First-principles data

Q: What does PBEsol+D3(BJ) give for Cs3RbK2Sb2 in P3m1 (remark: doubtful: it includes the strain energy of another functional's geometry)?
A: The ΔH<sub>f</sub> is -0.4 eV per atom.